Calculated properties

* Mg5PdPt4 (P4/mmm, No. 123): r²SCAN (remark: metallic, and in good metals electrons carry most of the heat) bulk modulus divided by modulus of rigidity 2.08, longitudinal elastic wave velocity (v_l) 4.45 km s⁻¹, shear wave velocity 2.41 km s⁻¹, average speed of sound 2.69 km s⁻¹, T_Debye 321 K, amorphous limit of the lattice thermal conductivity 0.83 W m⁻¹ K⁻¹
* Y4Fe7Ge6 (Im-3m, No. 229): r²SCAN (remark: metallic, and in good metals electrons carry most of the heat) bulk modulus divided by modulus of rigidity 1.44, longitudinal elastic wave velocity (v_l) 5.17 km s⁻¹, shear wave velocity 3.11 km s⁻¹, average speed of sound 3.44 km s⁻¹, T_Debye 398 K, amorphous limit of the lattice thermal conductivity 0.96 W m⁻¹ K⁻¹
* CaPd4AlSn2 (R-3m): r²SCAN (remark: metallic, and in good metals electrons carry most of the heat) bulk modulus divided by modulus of rigidity 2.64, longitudinal elastic wave velocity (v_l) 3.76 km s⁻¹, shear wave velocity 1.89 km s⁻¹, average speed of sound 2.12 km s⁻¹, T_Debye 237 K, amorphous limit of the lattice thermal conductivity 0.59 W m⁻¹ K⁻¹
* MgAu6Sn (P4/mmm, No. 123): r²SCAN (remark: metallic, and in good metals electrons carry most of the heat) bulk modulus divided by modulus of rigidity 12.2, longitudinal elastic wave velocity (v_l) 2.93 km s⁻¹, shear wave velocity 0.80 km s⁻¹, average speed of sound 0.91 km s⁻¹, T_Debye 103 K, amorphous limit of the lattice thermal conductivity 0.36 W m⁻¹ K⁻¹
* TaBe3 (R-3m): r²SCAN (remark: metallic, and in good metals electrons carry most of the heat) bulk modulus divided by modulus of rigidity 1.13, longitudinal elastic wave velocity (v_l) 6.68 km s⁻¹, shear wave velocity 4.26 km s⁻¹, average speed of sound 4.68 km s⁻¹, T_Debye 639 K, amorphous limit of the lattice thermal conductivity 1.8 W m⁻¹ K⁻¹
* Sc2MgNi (P4/mmm, No. 123): r²SCAN (remark: metallic, and in good metals electrons carry most of the heat) bulk modulus divided by modulus of rigidity 2.04, longitudinal elastic wave velocity (v_l) 5.46 km s⁻¹, shear wave velocity 2.97 km s⁻¹, average speed of sound 3.32 km s⁻¹, T_Debye 365 K, amorphous limit of the lattice thermal conductivity 0.87 W m⁻¹ K⁻¹
* Ca2Pt2In (Immm, No. 71): r²SCAN (remark: metallic, and in good metals electrons carry most of the heat) bulk modulus divided by modulus of rigidity 2.39, longitudinal elastic wave velocity (v_l) 3.87 km s⁻¹, shear wave velocity 2.01 km s⁻¹, average speed of sound 2.25 km s⁻¹, T_Debye 237 K, amorphous limit of the lattice thermal conductivity 0.55 W m⁻¹ K⁻¹
* ScHf2NbN4 (P2/m): r²SCAN (remark: metallic, and in good metals electrons carry most of the heat) bulk modulus divided by modulus of rigidity 1.61, longitudinal elastic wave velocity (v_l) 6.95 km s⁻¹, shear wave velocity 4.05 km s⁻¹, average speed of sound 4.50 km s⁻¹, T_Debye 597 K, amorphous limit of the lattice thermal conductivity 1.7 W m⁻¹ K⁻¹
* AgMnO2 (Cmcm, No. 63): r²SCAN+U bulk modulus divided by modulus of rigidity 3.47, longitudinal elastic wave velocity (v_l) 5.16 km s⁻¹, shear wave velocity 2.35 km s⁻¹, average speed of sound 2.65 km s⁻¹, T_Debye 339 K, amorphous limit of the lattice thermal conductivity 1.0 W m⁻¹ K⁻¹
* Li3In2(PO4)3 (lithium indium phosphate) (R-3, No. 148): r²SCAN bulk modulus divided by modulus of rigidity 2.03, longitudinal elastic wave velocity (v_l) 6.58 km s⁻¹, shear wave velocity 3.59 km s⁻¹, average speed of sound 4.00 km s⁻¹, T_Debye 516 K, amorphous limit of the lattice thermal conductivity 1.4 W m⁻¹ K⁻¹
* tetragonal CsAuI3 perovskite (I4/mmm): r²SCAN+rVV10 bulk modulus divided by modulus of rigidity 2.28, longitudinal elastic wave velocity (v_l) 2.12 km s⁻¹, shear wave velocity 1.11 km s⁻¹, average speed of sound 1.24 km s⁻¹, T_Debye 108 K, amorphous limit of the lattice thermal conductivity 0.20 W m⁻¹ K⁻¹
* AgBiS2 (silver bismuth sulfide) (R-3m, No. 166): r²SCAN bulk modulus divided by modulus of rigidity 3.71, longitudinal elastic wave velocity (v_l) 3.60 km s⁻¹, shear wave velocity 1.60 km s⁻¹, average speed of sound 1.81 km s⁻¹, T_Debye 192 K, amorphous limit of the lattice thermal conductivity 0.48 W m⁻¹ K⁻¹; vs lab value: AgBiS2 (cation-disordered rock salt cubic, Fm-3m): longitudinal speed of sound = 3047 m/s, transverse speed of sound = 1476 m/s
* AgS2O6F2 (P21/c): r²SCAN bulk modulus divided by modulus of rigidity 2.90, longitudinal elastic wave velocity (v_l) 2.89 km s⁻¹, shear wave velocity 1.40 km s⁻¹, average speed of sound 1.58 km s⁻¹, T_Debye 191 K, amorphous limit of the lattice thermal conductivity 0.52 W m⁻¹ K⁻¹
* SrRu3O9 (P2_1/m, No. 11): r²SCAN bulk modulus divided by modulus of rigidity 1.49, longitudinal elastic wave velocity (v_l) 6.53 km s⁻¹, shear wave velocity 3.89 km s⁻¹, average speed of sound 4.30 km s⁻¹, T_Debye 557 K, amorphous limit of the lattice thermal conductivity 1.5 W m⁻¹ K⁻¹
* AsTeSe3 (P2_1/m, No. 11): r²SCAN+rVV10 (remark: metallic, and in good metals electrons carry most of the heat) bulk modulus divided by modulus of rigidity 2.24, longitudinal elastic wave velocity (v_l) 3.01 km s⁻¹, shear wave velocity 1.59 km s⁻¹, average speed of sound 1.78 km s⁻¹, T_Debye 178 K, amorphous limit of the lattice thermal conductivity 0.39 W m⁻¹ K⁻¹
* LaY5In3 (P6_3/mcm, No. 193): r²SCAN (remark: metallic, and in good metals electrons carry most of the heat) bulk modulus divided by modulus of rigidity 1.75, longitudinal elastic wave velocity (v_l) 3.99 km s⁻¹, shear wave velocity 2.27 km s⁻¹, average speed of sound 2.52 km s⁻¹, T_Debye 244 K, amorphous limit of the lattice thermal conductivity 0.50 W m⁻¹ K⁻¹
* NiAs-type vanadium phosphide (P6_3/mmc, No. 194): r²SCAN (remark: metallic, and in good metals electrons carry most of the heat) bulk modulus divided by modulus of rigidity 1.11, longitudinal elastic wave velocity (v_l) 7.45 km s⁻¹, shear wave velocity 4.77 km s⁻¹, average speed of sound 5.24 km s⁻¹, T_Debye 647 K, amorphous limit of the lattice thermal conductivity 1.6 W m⁻¹ K⁻¹
* Nd2Ta2O7Cl2 (C2/m, No. 12): r²SCAN bulk modulus divided by modulus of rigidity 2.22, longitudinal elastic wave velocity (v_l) 5.59 km s⁻¹, shear wave velocity 2.97 km s⁻¹, average speed of sound 3.31 km s⁻¹, T_Debye 403 K, amorphous limit of the lattice thermal conductivity 1.1 W m⁻¹ K⁻¹
* RhGeTe4 (C2/m, No. 12): r²SCAN+rVV10 (remark: metallic, and in good metals electrons carry most of the heat) bulk modulus divided by modulus of rigidity 2.41, longitudinal elastic wave velocity (v_l) 3.41 km s⁻¹, shear wave velocity 1.76 km s⁻¹, average speed of sound 1.97 km s⁻¹, T_Debye 200 K, amorphous limit of the lattice thermal conductivity 0.45 W m⁻¹ K⁻¹
* CrUSe3 (Pnma): r²SCAN bulk modulus divided by modulus of rigidity 2.19, longitudinal elastic wave velocity (v_l) 3.86 km s⁻¹, shear wave velocity 2.06 km s⁻¹, average speed of sound 2.30 km s⁻¹, T_Debye 242 K, amorphous limit of the lattice thermal conductivity 0.55 W m⁻¹ K⁻¹
* TiW (Pmma, No. 51): r²SCAN (remark: metallic, and in good metals electrons carry most of the heat) bulk modulus divided by modulus of rigidity 3.08, longitudinal elastic wave velocity (v_l) 4.70 km s⁻¹, shear wave velocity 2.24 km s⁻¹, average speed of sound 2.52 km s⁻¹, T_Debye 296 K, amorphous limit of the lattice thermal conductivity 0.80 W m⁻¹ K⁻¹
* YRuGa2 (Pnma): r²SCAN (remark: metallic, and in good metals electrons carry most of the heat) bulk modulus divided by modulus of rigidity 3.23, longitudinal elastic wave velocity (v_l) 4.72 km s⁻¹, shear wave velocity 2.21 km s⁻¹, average speed of sound 2.49 km s⁻¹, T_Debye 280 K, amorphous limit of the lattice thermal conductivity 0.73 W m⁻¹ K⁻¹
* CaLa2Co4Ga2 (C2/m, No. 12): r²SCAN (remark: metallic, and in good metals electrons carry most of the heat) bulk modulus divided by modulus of rigidity 2.72, longitudinal elastic wave velocity (v_l) 4.13 km s⁻¹, shear wave velocity 2.05 km s⁻¹, average speed of sound 2.30 km s⁻¹, T_Debye 253 K, amorphous limit of the lattice thermal conductivity 0.62 W m⁻¹ K⁻¹
* CrNi6Pd (P4/mmm, No. 123): r²SCAN (remark: metallic, and in good metals electrons carry most of the heat) bulk modulus divided by modulus of rigidity 2.01, longitudinal elastic wave velocity (v_l) 5.77 km s⁻¹, shear wave velocity 3.16 km s⁻¹, average speed of sound 3.52 km s⁻¹, T_Debye 466 K, amorphous limit of the lattice thermal conductivity 1.3 W m⁻¹ K⁻¹